Calculated properties

SnO2, (010)-oriented film, ca. 12 Å thick
functional: DFT (PBE)
VBM depth below vacuum: 7.26 eV

InI [Cmcm], (010) surface, 6.2 Å film
functional: HSE06@PBE
VBM depth below vacuum: 5.19 eV

BaHfSbBi [R3m], (11-20) surface, 4.4 Å film
functional: DFT (PBE)
VBM depth below vacuum: 3.99 eV

monoclinic Al4GeO8 [C2/m], (001) slab, 22.7 Å slab
functional: PBE0@PBE
VBM depth below vacuum: 8.36 eV

SiO2 [P21], (100) surface, 4.4 Å film
functional: RPBE
VBM depth below vacuum: 8.29 eV
lab value: SiO2 (amorphous): ionisation energy = 9.4 eV

tetragonal PbF2 [P4_12_12], (001) slab, 6.0 Å slab
functional: r2SCAN meta-GGA
VBM depth below vacuum: 6.26 eV

GaIn5Te2Se4, 2D sheet
functional: DFT (PBEsol)
VBM depth below vacuum: 5.69 eV

monoclinic RbBSe3 [P2_1/c], (010) slab, 18.4 Å slab
functional: DFT (PBEsol)
VBM depth below vacuum: 3.78 eV